Simulation summary

## Al7 N8 Sc1 (Cm), aluminum-site platinum, alloy with ordered site occupancy, 2a crystallographic site with 4 adjacent nitrogen atoms, 1.91 Å away on average
r2SCAN results
remark: this charge state isn't settled
nearest-neighbour distance dNN of Pt (neighbour: N), charge +1: 2.04 Å
Pt dopant offset from the lattice site at q = +1: 0.39 Å
nearest-neighbour distance dNN of Pt (neighbour: N), charge -1: 2.12 Å
Pt dopant offset from the lattice site at q = -1: 0.35 Å